| Compound | Symmetry | Case | Method | Calculated VBM–CBM gap [eV] |
|---|---|---|---|---|
| MgPbSn<sub>2</sub>Te<sub>4</sub> | Imma, orthorhombic | Imma ordered phase, 46% dissimilar pairs | PBE0 | 0.84 |